We ran r2SCAN+rVV10 shifted to the HSE06 gap on rhombohedral thallium hafnium bromide in R-3, No. 148 and found that its refractive index at 589 nm (across c) is 2.21 and its refractive index at 589 nm (along c) is 2.18.
We ran r2SCAN+U+rVV10 shifted to the HSE06 gap on triclinic InCrSn2Cl8 in P-1, No. 2 and found that its refractive index at 589 nm (at 40° from a) is 2.13, its refractive index at 589 nm (at 43° from c) is 2.19 and its refractive index at 589 nm (at 47° from c) is 2.27.
When orthorhombic Ba3In2P4 in Pnnm, No. 58 is calculated with r2SCAN+rVV10 shifted to the HSE06 gap, the refractive index at 589 nm (along a) is 3.14, the refractive index at 589 nm (along b) is 3.39 and the refractive index at 589 nm (along c) is 3.65.
When monoclinic CrVCl4 in C2/c, No. 15 is calculated with r2SCAN+U shifted to the HSE06 gap, the refractive index at 589 nm (nearly perpendicular to the ab plane) is 1.81, the refractive index at 589 nm (at 4° from a) is 1.85 and the refractive index at 589 nm (along b) is 1.86.
When monoclinic LaGa2Br5 in C2/c, No. 15 is calculated with r2SCAN+rVV10 shifted to the HSE06 gap, the refractive index at 589 nm (at 36° from c) is 2.17, the refractive index at 589 nm (along b) is 2.20 and the refractive index at 589 nm (at 13° from a) is 2.29.
When Cs3NaAg2P2 in Pm is calculated with r2SCAN+rVV10 shifted to the HSE06 gap, the refractive index at 589 nm (at 32° from a) is 2.78, the refractive index at 589 nm (at 46° from c) is 3.44 and the refractive index at 589 nm (along b) is 3.75.
We ran r2SCAN shifted to the HSE06 gap on triclinic Ag2VO2(AsO4) in P-1, No. 2 and found that its refractive index at 589 nm (at 30° from a) is 2.14, its refractive index at 589 nm (at 32° from b) is 2.23 and its refractive index at 589 nm (nearly perpendicular to the ab plane) is 2.37.
We ran r2SCAN shifted to the HSE06 gap on tetragonal CdIn2GeN4 in I-42m, No. 121 and found that its refractive index at 589 nm (across c) is 2.64 and its refractive index at 589 nm (along c) is 2.55.
We ran r2SCAN+rVV10 shifted to the HSE06 gap on Rb2NaZn2H5C4O14 in P21/c and found that its refractive index at 589 nm (along b) is 1.53, its refractive index at 589 nm (nearly perpendicular to the ab plane) is 1.64 and its refractive index at 589 nm (at 5° from a) is 1.65.
When hexagonal LaGdH2I4 in P-6m2, No. 187 is calculated with r2SCAN+rVV10 shifted to the HSE06 gap, the refractive index at 589 nm (across c) is 2.31 and the refractive index at 589 nm (along c) is 2.29.
When tetragonal CsK2OsO4 in I-4m2, No. 119 is calculated with r2SCAN shifted to the HSE06 gap, the refractive index at 589 nm (across c) is 2.10 and the refractive index at 589 nm (along c) is 1.73.
When monoclinic Ba2MnNpS6 in C2/m, No. 12 is calculated with r2SCAN shifted to the HSE06 gap, the refractive index at 589 nm (along b) is 2.72, the refractive index at 589 nm (at 5° from c) is 2.69 and the refractive index at 589 nm (nearly perpendicular to the bc plane) is 3.06.